DFT results

Compound & Symmetry & Theory & Result \\
\hline
SrPd2In2 & #139 & r²SCAN & width of the hyperbolic range of photon energy 0.00 eV; chroma C* 26; lightness L* 86; redness a* -6; yellowness b* 25; least plasma energy over polarisations 4.53 eV \\
Li2PtSi & #194 & r²SCAN & width of the hyperbolic range of photon energy 0.99 eV; chroma C* 6; lightness L* 80; redness a* -5; yellowness b* 4; least plasma energy over polarisations 4.11 eV \\
PdCdAs & #216 & r2SCAN+rVV10 & width of the hyperbolic range of photon energy 0.00 eV; chroma C* 12; lightness L* 69; redness a* 2; yellowness b* -11; least plasma energy over polarisations 5.90 eV \\
ordered Mg0.2Zn0.8Ag & #20 & r²SCAN & width of the hyperbolic range of photon energy 0.00 eV; chroma C* 1; lightness L* 90; redness a* -1; yellowness b* 0.00; least plasma energy over polarisations 4.02 eV \\
Ti3IrC2 & #194 & r²SCAN & width of the hyperbolic range of photon energy 0.00 eV; chroma C* 12; lightness L* 79; redness a* -1; yellowness b* 12; least plasma energy over polarisations 2.71 eV \\
BaGa & #221 & r²SCAN & width of the hyperbolic range of photon energy 0.00 eV; chroma C* 7; lightness L* 86; redness a* -7; yellowness b* 0.00; share of sunlight that a flat surface absorbs 37 % \\
CsW2O6 & Fd-3m & r²SCAN & width of the hyperbolic range of photon energy 0.00 eV; chroma C* 13; lightness L* 40; redness a* -2; yellowness b* -13; least plasma energy over polarisations 1.02 eV \\
ThSbN & #139 & r2SCAN+rVV10 & width of the hyperbolic range of photon energy 1.70 eV; chroma C* 20; lightness L* 69; redness a* 19; yellowness b* 5; least plasma energy over polarisations 1.17 eV \\